Computed values

| compound | symmetry | theory | remark | result |
|---|---|---|---|---|
| MgCuPdAu | Pmmm | LDA | - | electronic DOS in a window of about ±0.2 eV centered on the Fermi energy 0.197 states/eV per atom; mean Fermi velocity ⟨v$_{F}$⟩ 8.176 10⁵ m/s |
| RbTcF6 | Fm-3m | PET-OMat-S (machine-learned potential) | - | softest optical mode frequency at q = 0 (negative if unstable) 47.07 cm-1 |
| Mg$_{2}$Pb$_{3}$S$_{3}$Se$_{2}$ | R$\bar{3}$m | HSE06 | - | calculated minimum vertical band gap 1.380 eV |
| GeFBr | C2/m | rVV10 | - | softest optical mode frequency at q = 0 (negative if unstable) 40.37 cm-1 |
| Mo4SiCN2 | Pmm2 | r²SCAN | - | electronic DOS in a window of about ±0.2 eV centered on the Fermi energy 0.398 states/eV per atom |
| Y$_{3}$Au$_{2}$In | P4/mmm | vdW-DF-cx | - | formation enthalpy -0.78 eV/atom |
| K$_{4}$HgSb$_{2}$ | R$\bar{3}$m | r²SCAN | without LO-TO splitting | ω$_{max}$(Γ) 189 cm-1 |
| Ca$_{2}$RhPt$_{3}$ | R$\bar{3}$m | r2SCAN+rVV10 | - | electronic DOS in a window of about ±0.2 eV centered on the Fermi energy 0.383 states/eV per atom |